formula; space group; case; method; result
(1 0 1) La3W2N6 surface; I4/mmm, no. 139; thickness t = 11.7 Å; N12; average DOS within approximately ±0.2 eV of the Fermi level 0.297 states/eV per atom
Hf2ZrTiN4; P3m1, no. 156; -; r2SCAN; average DOS within approximately ±0.2 eV of the Fermi level 0.284 states/eV per atom
BaCo2Ga5; Immm; (100) surface, 4.0 Å film; r²SCAN+rVV10; average DOS within approximately ±0.2 eV of the Fermi level 0.600 states/eV per atom
(0 1 0) InTeS surface; Cmcm, no. 63; thickness t = 13.8 Å; r2SCAN; average DOS within approximately ±0.2 eV of the Fermi level 0.658 states/eV per atom
(11-20) CoAuAgSn2 surface; P3m1, no. 156; thickness t = 8.7 Å; PBEsol; "average DOS within approximately ±0.2 eV of the Fermi level 0.577 states/eV per atom; spin polarization P close to the Fermi level -1.29 %; largest local spin magnetic moment μ_spin 0.224 μ_B"
NbVB; I4/mmm; (001) surface, 19.5 Å film; r2SCAN; average DOS within approximately ±0.2 eV of the Fermi level 0.642 states/eV per atom
(1 1 0) D03 Ta3W surface; -; thickness t = 9.2 Å; MGGAC; average DOS within approximately ±0.2 eV of the Fermi level 1.008 states/eV per atom
Pd3As2; Ibam; (010) surface, 20.5 Å film; PBEsol; average DOS within approximately ±0.2 eV of the Fermi level 0.378 states/eV per atom